a-Ga-Zn-O (cation ratio Ga:Zn = 1:2), O atom (bonded to 1 Ga and 2 Zn; 3.93 Å from the defect) at interstitial H (charge -1; as H on metal; nearest metals Ga at 1.5 Å, Ga at 2.6 Å, Zn at 2.9 Å, Zn at 3.0 Å and Ga at 3.1 Å) / HSE06 on r2SCAN geometries (remark: such values missed their lab check; a learned potential made the glass; usually not the lowest form at this charge; includes a lasting rearrangement of the glass) / ¹⁷O QCC (C_Q): 5.39 MHz
amorphous multicomponent oxide with In, Ga and Zn cations in a mole ratio of 3:2:1, O atom (bonded to 3 In; 2.74 Å from the defect) at an O vacancy holding two H (charge 0; as two H on metals; the missing O was bonded to 2 In and 2 Ga; nearest metals Ga at 1.6 Å, Ga at 1.9 Å, In at 2.9 Å, In at 3.4 Å and In at 3.5 Å) / LAK on r2SCAN geometries (remark: such values missed their lab check; a learned potential made the glass; includes a lasting rearrangement of the glass) / ¹⁷O QCC (C_Q): 5.82 MHz
a-In-Zn-O (cation ratio In:Zn = 1:5), O atom (bonded to 4 Zn; 3.65 Å from the defect) at an O vacancy (charge +2; the missing O was bonded to 3 In and 1 Zn; nearest metals In at 2.3 Å, In at 2.4 Å, In at 2.7 Å, Zn at 2.8 Å and Zn at 3.2 Å) / r²SCAN (remark: such values missed their lab check; a learned potential made the glass; the sign means little, as η is near 1) / ¹⁷O QCC (C_Q): -2.20 MHz / η (EFG): 0.94
a-In-Ga-O (cation ratio In:Ga = 2:1), O atom (bonded to 2 In and 1 Ga at 1.84 to 2.11 Å), defect-free, quenched sample 3 / HSE06 on r2SCAN geometries (remark: such values missed their lab check; a learned potential made the glass; the sign means little, as η is near 1) / ¹⁷O QCC (C_Q): -4.27 MHz
amorphous multicomponent oxide with In, Ga and Zn cations in a mole ratio of 1:3:6, O atom (bonded to 1 Ga and 2 Zn; 3.08 Å from the defect) at an O vacancy holding one H (charge +1; as H on metal; the missing O was bonded to 1 Ga and 3 Zn; nearest metals Zn at 1.8 Å, Zn at 1.8 Å, Zn at 2.7 Å, Zn at 2.9 Å and Ga at 2.9 Å) / r²SCAN (remark: such values missed their lab check; a learned potential made the glass; includes a lasting rearrangement of the glass) / ¹⁷O QCC (C_Q): 5.20 MHz / η (EFG): 0.59
amorphous In-Ga oxide (In:Ga = 1:2), O atom (bonded to 1 In and 2 Ga; 3.57 Å from the defect) at interstitial H (charge +1; as a hydroxyl; nearest metals Ga at 2.4 Å, Ga at 2.5 Å, In at 2.5 Å, Ga at 2.6 Å and In at 2.8 Å) / r²SCAN (remark: such values missed their lab check; a learned potential made the glass) / ¹⁷O QCC (C_Q): 5.46 MHz / η (EFG): 0.22
amorphous In-Ga-Zn oxide (In:Ga:Zn = 2:1:2), O atom (bonded to 2 In and 1 Zn; 1.98 Å from the defect) at interstitial H (charge +1; as a hydroxyl; nearest metals Zn at 2.4 Å, Zn at 2.5 Å, Zn at 2.5 Å, In at 2.6 Å and In at 3.0 Å) / HSE06 on r2SCAN geometries (remark: such values missed their lab check; a learned potential made the glass; includes a lasting rearrangement of the glass) / ¹⁷O QCC (C_Q): 5.24 MHz
amorphous Ga-Zn oxide (Ga:Zn = 5:1), O atom (bonded to 2 Ga and 1 Zn; 2.85 Å from the defect) at an O vacancy (charge +2; the missing O was bonded to 3 Ga; nearest metals Ga at 2.1 Å, Ga at 2.6 Å, Ga at 2.7 Å, Ga at 2.9 Å and Ga at 3.8 Å) / LAK on r2SCAN geometries (remark: such values missed their lab check; a learned potential made the glass; includes a lasting rearrangement of the glass) / ¹⁷O QCC (C_Q): -5.69 MHz
Ga2O3 in the amorphous phase, O atom (bonded to 4 Ga; 3.50 Å from the defect) at an O vacancy (charge +2; the missing O was bonded to 3 Ga; nearest metals Ga at 2.4 Å, Ga at 2.5 Å, Ga at 2.7 Å, Ga at 3.1 Å and Ga at 3.7 Å) / r²SCAN (remark: such values missed their lab check; a learned potential made the glass; includes a lasting rearrangement of the glass) / ¹⁷O QCC (C_Q): 2.24 MHz / η (EFG): 0.59
a-Ga-Zn-O (cation ratio Ga:Zn = 2:1), O atom (bonded to 2 Ga and 1 Zn at 1.81 to 1.94 Å), defect-free, quenched sample 5 / r²SCAN (remark: such values missed their lab check; a learned potential made the glass) / ¹⁷O QCC (C_Q): 5.01 MHz / η (EFG): 0.75
a-In-Zn-O (cation ratio In:Zn = 1:2), O atom (bonded to 3 In and 1 Zn; 3.68 Å from the defect) at interstitial H (charge -1; as H on metal; nearest metals Zn at 1.7 Å, Zn at 2.0 Å, In at 2.0 Å, In at 2.8 Å and Zn at 3.3 Å) / LAK on r2SCAN geometries (remark: such values missed their lab check; a learned potential made the glass; it may ionize in a larger cell; usually not the lowest form at this charge) / ¹⁷O QCC (C_Q): -2.56 MHz
amorphous multicomponent oxide with In, Ga and Zn cations in a mole ratio of 1:4:1, O atom (bonded to 3 Ga; 3.55 Å from the defect) at an O vacancy holding two H (charge 0; as two H on metals; the missing O was bonded to 3 Ga and 1 Zn; nearest metals Ga at 1.7 Å, Ga at 2.0 Å, Ga at 2.4 Å, Zn at 2.7 Å and Ga at 3.5 Å) / r²SCAN (remark: such values missed their lab check; a learned potential made the glass) / ¹⁷O QCC (C_Q): 5.69 MHz / η (EFG): 0.27
amorphous multicomponent oxide with In, Ga and Zn cations in a mole ratio of 2:3:1, O atom (bonded to 1 In, 1 Ga and 1 Zn; 3.05 Å from the defect) at an O vacancy with one H 6.0 Å away (charge -1; as H on metal; the missing O was bonded to 1 In and 2 Ga; the metals nearest to the vacant site are In at 2.0 Å, Zn at 2.3 Å, Ga at 2.5 Å, Ga at 3.0 Å and In at 3.1 Å) / HSE06 on r2SCAN geometries (remark: such values missed their lab check; a learned potential made the glass; it may ionize in a larger cell; metals trap two of the electrons, and in HSE06 such forms are almost never as stable as charge +1) / ¹⁷O QCC (C_Q): 4.43 MHz
amorphous InGaZnO4 quenched at 3 K/ps, O atom (bonded to 1 In, 2 Ga and 1 Zn; 3.79 Å from the defect) at an O vacancy with one H 3.4 Å away (charge -1; as H on metal; the missing O was bonded to 2 Ga and 2 Zn; the metals nearest to the vacant site are Zn at 1.3 Å, Zn at 1.6 Å, Ga at 2.3 Å, In at 2.8 Å and Ga at 3.2 Å) / r²SCAN (remark: such values missed their lab check; a learned potential made the glass; it may ionize in a larger cell; metals trap two of the electrons, and in HSE06 such forms are almost never as stable as charge +1; the sign means little, as η is near 1) / ¹⁷O QCC (C_Q): -3.05 MHz / η (EFG): 0.90
a-In-Ga-O (cation ratio In:Ga = 1:5), O atom (bonded to 3 Ga at 1.81 to 1.99 Å), defect-free, quenched sample 4 / r²SCAN (remark: such values missed their lab check; a learned potential made the glass; the sign means little, as η is near 1) / ¹⁷O QCC (C_Q): 5.49 MHz / η (EFG): 0.91
a-In-Zn-O (cation ratio In:Zn = 2:1), O atom (bonded to 4 In; 3.24 Å from the defect) at interstitial H (charge -1; as H on metal; nearest metals Zn at 1.7 Å, In at 1.9 Å, Zn at 2.8 Å, Zn at 3.0 Å and Zn at 3.4 Å) / r²SCAN (remark: such values missed their lab check; a learned potential made the glass; usually not the lowest form at this charge; includes a lasting rearrangement of the glass) / ¹⁷O QCC (C_Q): 1.95 MHz / η (EFG): 0.13
amorphous multicomponent oxide with In, Ga and Zn cations in a mole ratio of 2:1:1, O atom (bonded to 3 In and 1 Zn; 3.30 Å from the defect) at an O vacancy with one H 2.3 Å away (charge -1; as H on metal; the missing O was bonded to 1 In and 2 Ga; the metals nearest to the vacant site are Ga at 1.7 Å, In at 1.7 Å, Ga at 2.2 Å, Zn at 3.2 Å and In at 3.2 Å) / HSE06 on r2SCAN geometries (remark: such values missed their lab check; a learned potential made the glass; it may ionize in a larger cell; metals trap two of the electrons, and in HSE06 such forms are almost never as stable as charge +1) / ¹⁷O QCC (C_Q): -3.13 MHz
a-Ga-Zn-O (cation ratio Ga:Zn = 1:1), O atom (bonded to 1 Ga and 3 Zn; 2.97 Å from the defect) at interstitial H (charge -1; as H on metal; nearest metals Zn at 1.6 Å, Zn at 1.8 Å, Ga at 2.8 Å, Zn at 2.9 Å and Zn at 2.9 Å) / HSE06 on r2SCAN geometries (remark: such values missed their lab check; a learned potential made the glass; usually not the lowest form at this charge) / ¹⁷O QCC (C_Q): -3.05 MHz
a-In-Zn-O (cation ratio In:Zn = 1:1), O atom (bonded to 1 In and 2 Zn; 2.53 Å from the defect) at an O vacancy with one H 2.0 Å away (charge -1; as H on metal; the missing O was bonded to 1 In and 3 Zn; the metals nearest to the vacant site are In at 1.6 Å, Zn at 1.9 Å, Zn at 2.1 Å, Zn at 2.6 Å and Zn at 3.3 Å) / HSE06 on r2SCAN geometries (remark: such values missed their lab check; a learned potential made the glass; it may ionize in a larger cell; metals trap two of the electrons, and in HSE06 such forms are almost never as stable as charge +1; the sign means little, as η is near 1) / ¹⁷O QCC (C_Q): 4.80 MHz
a-In-Ga-O (cation ratio In:Ga = 1:1), O atom (bonded to 2 In and 2 Ga; 3.36 Å from the defect) at an O vacancy (charge 0; the missing O was bonded to 3 In and 1 Ga; nearest metals In at 1.7 Å, In at 2.0 Å, In at 2.4 Å, Ga at 2.4 Å and Ga at 3.4 Å) / r²SCAN (remark: such values missed their lab check; a learned potential made the glass) / ¹⁷O QCC (C_Q): -2.11 MHz / η (EFG): 0.82
amorphous multicomponent oxide with In, Ga and Zn cations in a mole ratio of 10:1:1, O atom (bonded to 2 In and 1 Zn; to 2 In, 1 Ga and 1 Zn without the defect; 2.52 Å from the defect) at interstitial H (charge +1; as a hydroxyl; nearest metals In at 2.8 Å, Zn at 2.8 Å, In at 2.9 Å, Ga at 3.4 Å and In at 3.7 Å) / LAK on r2SCAN geometries (remark: such values missed their lab check; a learned potential made the glass; includes a lasting rearrangement of the glass) / ¹⁷O QCC (C_Q): 3.56 MHz
amorphous In-Ga-Zn oxide (In:Ga:Zn = 2:1:3), O atom (bonded to 2 In, 1 Ga and 1 Zn; 2.78 Å from the defect) at an O vacancy holding one H (charge +1; as H on metal; the missing O was bonded to 1 In, 1 Ga and 1 Zn; nearest metals Zn at 1.9 Å, In at 2.2 Å, In at 3.0 Å, Zn at 3.1 Å and Zn at 3.1 Å) / r²SCAN (remark: such values missed their lab check; a learned potential made the glass; includes a lasting rearrangement of the glass; the sign means little, as η is near 1) / ¹⁷O QCC (C_Q): 1.74 MHz / η (EFG): 0.97
In2O3 in the amorphous phase, O atom (bonded to 3 In; to 4 In without the defect; 2.77 Å from the defect) at interstitial H (charge -1; as a hydroxyl; nearest metals In at 2.5 Å, In at 2.7 Å, In at 2.8 Å, In at 2.9 Å and In at 2.9 Å) / HSE06 on r2SCAN geometries (remark: such values missed their lab check; a learned potential made the glass; it may ionize in a larger cell; metals trap two of the electrons, and in HSE06 such forms are almost never as stable as charge +1; includes a lasting rearrangement of the glass) / ¹⁷O QCC (C_Q): 5.45 MHz
a-In-Zn-O (cation ratio In:Zn = 5:1), O atom (bonded to 3 In; 3.43 Å from the defect) at an O vacancy holding one H (charge +1; as H on metal; the missing O was bonded to 3 In; nearest metals In at 2.1 Å, In at 2.3 Å, In at 2.4 Å, Zn at 3.1 Å and In at 3.8 Å) / HSE06 on r2SCAN geometries (remark: such values missed their lab check; a learned potential made the glass) / ¹⁷O QCC (C_Q): 4.53 MHz
amorphous multicomponent oxide with In, Ga and Zn cations in a mole ratio of 1:1:2, O atom (bonded to 1 In and 3 Zn at 2.01 to 2.13 Å), defect-free, quenched sample 7 / r²SCAN (remark: such values missed their lab check; a learned potential made the glass) / ¹⁷O QCC (C_Q): -1.85 MHz / η (EFG): 0.84
amorphous In-Ga-Zn oxide (In:Ga:Zn = 1:2:1), O atom (bonded to 3 Ga; to 3 Ga and 1 Zn without the defect; 3.85 Å from the defect) at an O vacancy with one H 3.3 Å away (charge -1; as H on metal; the missing O was bonded to 2 Ga and 1 Zn; the metals nearest to the vacant site are In at 1.5 Å, Ga at 1.8 Å, Zn at 2.1 Å, In at 3.2 Å and Ga at 3.3 Å) / LAK on r2SCAN geometries (remark: such values missed their lab check; a learned potential made the glass; metals trap two of the electrons, and in HSE06 such forms are almost never as stable as charge +1) / ¹⁷O QCC (C_Q): 3.60 MHz
a-Ga-Zn-O (cation ratio Ga:Zn = 1:5), O atom (bonded to 1 Ga and 3 Zn; 3.28 Å from the defect) at interstitial H (charge -1; as a hydroxyl; nearest metals Zn at 2.4 Å, Zn at 2.5 Å, Zn at 2.6 Å, Zn at 2.6 Å and Zn at 2.8 Å) / LAK on r2SCAN geometries (remark: such values missed their lab check; a learned potential made the glass; it may ionize in a larger cell; metals trap two of the electrons, and in HSE06 such forms are almost never as stable as charge +1; includes a lasting rearrangement of the glass) / ¹⁷O QCC (C_Q): -2.65 MHz